Calculated properties

tetragonal BaTiO3 (P4mm, tetragonal), niobium-on-barium substitution by r²SCAN (remark: the perfect host is probably unstable at 0 K) -> d_min(Nb–O), q = +3 1.92 Å, Nb dopant offset from the lattice site at q = +3 0.98 Å, d_min(Nb–O), q = +2 1.97 Å, Nb dopant offset from the lattice site at q = +2 0.94 Å